Within DFT (LDA), tetragonal Ti2NbN3 (110) (space group I4/mmm) (6.4 Å thick film) is found to have a density of states within about 0.2 eV of the Fermi level of 0.463 states/eV per atom.

Hf4PtCd (space group C2/m) was studied in revPBE, where its density of states within about 0.2 eV of the Fermi level equals 0.602 states/eV per atom.

Within rev-vdW-DF2, an isolated sheet of rhombohedral TiTe2 (titanium(IV) telluride) (space group R3m) (thickness of 4 layers) (remark: doubtful) is found to have a density of states within about 0.2 eV of the Fermi level of 0.474 states/eV per atom.

monoclinic TiGeSi (001) (space group C2/c) (4.4 Å thick film) was studied in PW91, where its density of states within about 0.2 eV of the Fermi level equals 0.714 states/eV per atom.

orthorhombic SbVSe4 (110) (space group Imma) (5.2 Å thick film) was studied in DFT-PBEsol (remark: doubtful), where its density of states within about 0.2 eV of the Fermi level equals 0.450 states/eV per atom.

The (111) surface of NaPb3 (space group Pm-3m) (16.8 Å film) was studied in revPBE+D3(BJ) (remark: doubtful), where its density of states within about 0.2 eV of the Fermi level equals 0.527 states/eV per atom.

The (010) surface of CoPtGeSi (space group Pmc21) (6.0 Å film) was studied in DFT-PBEsol, where its density of states within about 0.2 eV of the Fermi level equals 0.546 states/eV per atom.

A sheet of WVS3Te (space group Pmn21) (2 layers) was studied in PBE+D3(BJ), where its density of states within about 0.2 eV of the Fermi level equals 0.569 states/eV per atom.